compound & space group & case & functional & result \\
\hline
Tl$_2$Pb$_2$Te$_3$ & No. 15 & (100) surface plane & r²SCAN+rVV10 & specific surface energy 0.33 J/m^2 \\
hexagonal Mn5Si3 & P63/mcm & (0001) surface & RPBE & RPBE ΔE$_{ads}$(*H) -0.65 eV; RPBE ΔE$_{ads}$(*S) -1.55 eV; RPBE adsorption energy of H relative to that of S 0.89 eV \\
Zn$_3$Ga & No. 221 & - & r2SCAN & net spin moment 0.00 μB/atom \\
AgGe2Te3 & Immm & (103) surface & r²SCAN+rVV10 & E$_{vac}$ − E$_F$ 4.91 eV \\
Pb$_2$Zr$_3$O$_8$ & No. 12 & - & HSE06 & calculated min. direct gap 4.56 eV \\
tetragonal Nb$_4$N$_3$ & - & F interstitial defect (F$_{\mathrm{i}}$) & r2SCAN & interstitial fluorine binding energy 1.17 eV; change in cell volume induced by one extra fluorine atom 8.2 Å^3; M$_{tot}$(host cell + one F atom) − M$_{tot}$(host cell) 0.00 μB \\
NaGeBO$_4$ & No. 82 & - & HSE06 & cell volume per atom 11.5 Å^3/atom \\
Nd4Zr3TiO14 & R-3m & - & r2SCAN & G 96 GPa; elastic modulus (E) 244 GPa \\
NiInO3 & Pnma & (111) surface & r2SCAN & specific surface energy 1.51 J/m^2 \\
Nb$_2$VC$_2$ & No. 166 & - & r2SCAN & cell volume per atom 12.0 Å^3/atom \\
MgAl$_2$SiN$_4$ & No. 121 & - & a calculation of effective masses (r²SCAN on HSE06's structure, without spin-orbit coupling) & electron effective mass for density of states calculations 0.40 m_e; hole DOS mass 8.96 m_e; direction-averaged hole mass 2.50 m_e; minimum CB to CB+1 separation ΔE$_{min}$ around the CBM 0.94 eV; m*$_e$ along the lightest axis 0.38 m_e; maximum directional electron effective mass 0.45 m_e \\
perovskite CaMoO$_3$ & - & (210) surface plane & PBEsol & specific surface energy 1.37 J/m^2 \\